Simulation summary

Q: What does MACE-MPA-0 (machine-learned potential) give for a nanosheet of Bi4Sb2Se6Te3 (remark: doubtful: the cell and its end members may not have kept one structure)?
A: The energy of mixing from Bi2Se2Te and Sb2Se2Te as such sheets is -5.981 meV/atom.